{"formula": "As₅P", "sg": "Aem2", "xc": "DFT-LDA", "ΔH_f [eV per atom]": 0.07}
{"formula": "intermetallic LaNiCuGa(112̄0) surface", "sg": "R3m", "case": "4.2 Å film", "xc": "PET-OMat-S (machine-learned potential)", "surface energy per unit area [J m-2]": 1.13}
{"formula": "LaCoGe3", "sg": "I4mm", "case": "(100) surface, 8.6 Å film", "xc": "hybrid DFT (HSE06)", "computed band gap E_g [eV]": 0.00, "experiment": "bulk LaCoGe3 (I4mm): band gap = 0 eV (a metal, no gap)"}
{"formula": "intermetallic NiAl₄(110) surface", "sg": "I4/mmm", "case": "5.9 Å film", "xc": "HISS", "remark": "doubtful", "density of states N(E) averaged over approximately E_F ± 0.2 eV [states/eV per atom]": 0.366}